DFT results

crystal  symmetry  system  theory  calculated electronic band gap [eV]  observed
tetragonal ordered In0.5Al0.5Sb  P-4m2, tetragonal  -  HSE06 hybrid DFT  1.15  -
stannite Cu2HgGeS4  I-42m  +2.25% shear strain between [001] and [110]  DFT-LDA  0.00  unstrained Cu2HgGeS4 (high-temperature orthorhombic, Pmn21): band gap 1.6 eV